compound & space group & case & method & remark & result \\
\hline
step in which adsorbed CHC and adsorbed O react to give adsorbed C2 and adsorbed OH on Ir(211) & - & - & RPBE//rev-vdW-DF2 & - & barrier height from the separately adsorbed reactants 2.44 eV \\
Ag on Se's site in free-standing monolayer 2H-WSe2 & - & - & r2SCAN+rVV10 & not checked against measurements & formation energy when neutral (from fcc Ag and solid Se) 3.61 eV \\
clean (110) facet of W & - & reaction Si(nPr)(OMe)3 → C6H15O3Si* + H* (by C-H scission; Si(nPr)(OMe)3 = trimethoxy(propyl)silane), 1.13 nm² cell, gas at 10 Pa & transition-state theory on rev-vdW-DF2//r2SCAN+rVV10 & this method missed its lab check on sticking probabilities; other bonds change too; with estimated vibrations & log k$_b$ (base 10, backward reaction, s⁻¹) at 250 °C 0.0 \\
h-BN & P6$_3$/mmc & point defect $\mathrm{V_{B}}$, at the measured lattice, charge -2, spin 1/2, about Cs symmetry, nucleus: N with 3 B at 1.43 to 1.61 Å, part of the defect, 2.97 Å from the atom with the most spin & r2SCAN on HSE06 geometries & in a test radical the isotropic part was over 25% off the all-electron value & isotropic ¹⁴N hfcc -0.82 MHz; nitrogen-14 anisotropic hyperfine parameter (A∥ − a)/2 -0.12 MHz \\